Calculated properties

crystal	space group	system	method	remark	CBM effective mass [m_0]	experiment
PbGe2Cl6	C2/m	-3% uniaxial strain along [100]	HSE06	-	0.51	-
MgGaF5	C2/c	-3.6% biaxial strain in the (100) plane	HSE06	-	0.56	-
C34H20F4O2	P-1	at 6 GPa	r2SCAN+rVV10	doubtful	1.95	-
LiVRhTl	F-43m	-	sX-LDA	-	3.25	-
BeLi2SiTe4	I-42m	-	PBEsol	-	0.28	-
Be3ZnS3Te	Pm	-	TASK	-	0.47	-
Cs3TaSe4	I-42m	at 1.5 GPa	MS-PBEl	-	0.98	-
calcium tungsten oxide	I41/a	-	r2SCAN	-	3.37	-
C14H10Ga2Cl4O4	P-1	-	HSE06+D3(BJ)	doubtful	5.28	-
KBiSTe	R3m	-	WC	-	0.16	-
indium gallium aluminum phosphide In3Ga2AlP6	Pm	at 6 GPa	GLLB-SC	-	0.38	-
ilmenite-type calcium tin oxide	-	-	PBEsol	-	0.37	-
36H-carborundum	-	under biaxial strain of -2.25% in the (0001) plane	r2SCAN+D3(BJ)	-	0.53	unstrained SiC (phase not stated): electron mass 0.6 m_e (mean value)
alpha-nickel(II) molybdate	-	-	PBEsol	-	1.82	-
C4H3OsO4P	Cc	on the lattice of C4H3FeO4P	rev-vdW-DF2	-	3.15	-
C6H6AlIO2	P-1	-	HSE06+D3	doubtful	4.25	-
SnPbMg2Se2Te2	P3m1	-1% biaxial strain in the (0001) plane	TASK	-	0.48	-
barium strontium vanadium oxide Ba2SrV2O8	R-3m	-	r2SCAN	-	2.06	-
In3AlO6	Cmc21	-	MS0	-	0.22	-
C12H4Cl4S4	P21/c	at 4 GPa	r2SCAN+D3(BJ)-ATM	doubtful	6.02	-
As2TeO6	Aea2	-	SCAN	-	0.58	-
Al2SeSCl2	Pm	+1.2% uniaxial strain along [010]	r2SCAN+D3(BJ)	doubtful	0.41	-
C12H8N2O4	P-1	-	rVV10	-	0.93	-
sodium indium chloride NaIn2Cl3	Immm	-	GAM	-	0.50	-
C6H22N2O6P2	P21/c	-	r2SCAN+D3(BJ)	-	1.53	-
SrMnWO6	P312	-	PBEsol	doubtful	6.78	-
carbon dioxide	P42/mnm	at 3 GPa	rVV10	doubtful: two programs disagree under rVV10	0.82	-
aluminum tin sulfide Al2SnS	I-42d	-	WC	-	0.30	-
ordered KSbTe0.5Se1.5	P1	same cell size and shape as Rb2Sb2TeSe3	r2SCAN	-	0.48	-
magnesium tungsten nitride MgWN2	P63/mmc	-	r2SCAN	doubtful: two programs disagree under PBEsol	0.48	-
C10H10F6IN2P	C2/m	under biaxial strain of -1% in the (100) plane	r2SCAN+D3(BJ)	doubtful	2.39	-
hafnium dioxide	Pbcn	ε = +1.5% along [001], all other strain components zero	GLLB-SC	-	1.07	-